First-principles data

Compound  Space group  System  Theory  Result  experimental value
intermetallic Ti₂Mn₄Au₃  #129  -  r²SCAN  magnetic moment per atom 0.00 Bohr magnetons per atom  -
copper thiophosphate (Cu₃PS₄)  #121  -  r2SCAN+rVV10  magnetic moment per atom 0.00 Bohr magnetons per atom  -
intermetallic CoZnAl₂  #123  -  r²SCAN  heat of formation -0.22 eV atom⁻¹  -
magnesium manganese oxide (MgMnO₂)  #12  -  r2SCAN+U  magnetic moment per atom 0.00 Bohr magnetons per atom  -
LaCBr  #12  -  r²SCAN  heat of formation -1.32 eV atom⁻¹  -
Fe₅Co₄Ge₃O₁₆  #5  -  HSE  average volume per atom 10.5 Å³ per atom  -
orthorhombic cobalt monophosphide  -  -  GGA-PBE  heat of formation -0.60 eV atom⁻¹  formation enthalpy -125.6 kJ/mol (298 K, relative to white phosphorus)
Al₆MgP₆Te  #173  -  r²SCAN  average volume per atom 22.1 Å³ per atom  -
Rb2CeCl6  P-3m1  -  r2SCAN+rVV10  heat of formation -2.37 eV atom⁻¹  -
barium bismuth fluoride (Ba₂BiF)  #139  -  r²SCAN  magnetic moment per atom 0.00 Bohr magnetons per atom  -
La2NCl3  Ibam  -  GGA-PBE  heat of formation -2.24 eV atom⁻¹  -
intermetallic V₂Pt₃  #12  -  r2SCAN+D4  average volume per atom 14.5 Å³ per atom  -
barium cadmium telluride (BaCdTe₂)  #140  -  r2SCAN+rVV10  volumetric mass density 6.33 g cm⁻³; E_hull (compound itself excluded from the hull) 26 meV per atom; atomisation energy per atom 3.44 eV atom⁻¹  -
Th₂GeO₆  #68  -  r²SCAN  magnetic moment per atom 0.00 Bohr magnetons per atom  -
intermetallic Lu₆FeSn₂  #189  -  r²SCAN  volumetric mass density 9.74 g cm⁻³; atomisation energy per atom 4.55 eV atom⁻¹  -
intermetallic LaNi₂Pt₃  #191  double counting: fixed, kelvin: 600  PBEsol+DMFT at 600 K with a fixed double counting  proportion of states on the magnetic ions at the poorer edge of the DMFT band gap, defined as 0 if the gap is absent or set by a broad band 0.0 %  -
Ba4Fe4O11  Amm2  -  r²SCAN  average volume per atom 14.1 Å³ per atom  -
AcBr3  P63/m  -  r2SCAN+rVV10  heat of formation -2.40 eV atom⁻¹  -
Mn₂FeO₆As  #2  -  r2SCAN+U  volumetric mass density 4.64 g cm⁻³; E_hull (compound itself excluded from the hull) 51 meV per atom  -
Ti3Fe4P8  P-3m1  -  r2SCAN+rVV10  volumetric mass density 4.64 g cm⁻³; E_hull (compound itself excluded from the hull) 246 meV per atom; atomisation energy per atom 4.76 eV atom⁻¹; DOS at the Fermi level 0.67 per eV per atom  -
Bi2OSe2  P21/c  -  r2SCAN+rVV10  volumetric mass density 8.36 g cm⁻³; E_hull (compound itself excluded from the hull) 72 meV per atom; atomisation energy per atom 3.37 eV atom⁻¹  -
lithium thorium oxide (Li₂ThO₃)  #65  -  HSE  theoretical band-gap energy 5.03 eV  -
potassium zirconate (K₂ZrO₃)  #12  -  r²SCAN  magnetic moment per atom 0.00 Bohr magnetons per atom  -
cesium sodium sulfide (CsNaS)  #129  -  HSEsol  theoretical band-gap energy 3.54 eV  -
thallium manganese palladium fluoride (Tl₂MnPdF₆)  #225  -  r2SCAN+U  heat of formation -2.14 eV atom⁻¹  -
TaCsB₂O₆  #8  -  r2SCAN+rVV10  volumetric mass density 4.94 g cm⁻³; E_hull (compound itself excluded from the hull) -18 meV per atom; atomisation energy per atom 6.70 eV atom⁻¹  -
calcium nickel germanide (CaNiGe)  #62  no spin  r²SCAN  elastic shear modulus 38 GPa; Young's modulus E 98 GPa  -
AuPbSiTe₃  #12  -  rev-vdW-DF2  magnetic moment per atom 0.00 Bohr magnetons per atom  -
HgBiO₂Br  #15  -  r2SCAN+rVV10  magnetic moment per atom 0.00 Bohr magnetons per atom  -
intermetallic NbMoIr₂  #25  (001)-oriented surface  r²SCAN  surface energy 2.33 J/m2  -
RhNaGeO₄  #26  -  the RPA on the volume (on PBEsol's orbitals)  equilibrium volume V0 within the random phase approximation (RPA) 10.08 Å³ per atom  -
Al(CO₃)(OH)  #9  -  HSE  theoretical minimum direct energy gap 7.30 eV; volumetric mass density 2.33 g cm⁻³; E_hull (compound itself excluded from the hull) 37 meV per atom  -